Calculated properties

Q: What does optB88-vdW//rev-vdW-DF2 give for the reaction chd* → cyclo[CH2CHCHCHCHCH]* + H* on Ru(0001) precovered with 1.9 (MeCp) per nm² (1.59 nm² cell, chd: 1,3-cyclohexadiene) (remark: the same calculation in rev-vdW-DF2 missed its lab check on clean surfaces' barriers; any barrier to entering the layer is left out)?
A: The energy of the transition state relative to the gas-phase reactant is -1.68 eV.

Task: estimate the optB88-vdW//rev-vdW-DF2 result for the reaction Rh(EtCp)(chd)* → Rh(EtCp)* + chd* on Rh(211) precovered with 7.9 O per nm² (1.78 nm² cell, chd: 1,3-cyclohexadiene) (remark: the same calculation in rev-vdW-DF2 missed its lab check on clean surfaces' barriers; the layer rearranges into a higher form than its reference, and a lower one may exist).
Answer: energy of the transition state relative to the gas-phase reactant -1.44 eV

Task: estimate the rev-vdW-DF2 result for the reaction Ir(cod)(Cp)* → Ir(cyclo[CCHCHCHCH])(cod)* + H* on Ir(111) precovered with 1.2 (Cp) per nm² (1.61 nm² cell, cod: 1,5-cyclooctadiene) (remark: this method missed its lab check on clean surfaces' barriers; any barrier to entering the layer is left out).
Answer: energy of the transition state relative to the gas-phase reactant -0.81 eV

Task: estimate the r2SCAN+rVV10//rev-vdW-DF2 result for the dissociation of adsorbed NH3 into adsorbed NH2 and H on NH-precovered Mo(321) (14.4 NH per nm²) (surface cell area 1.11 nm²) (remark: the same calculation in rev-vdW-DF2 missed its lab check on clean surfaces' barriers; the search may have missed a lower arrangement of the layer; any barrier to entering the layer is left out).
Answer: energy of the transition state relative to the gas-phase reactant -0.38 eV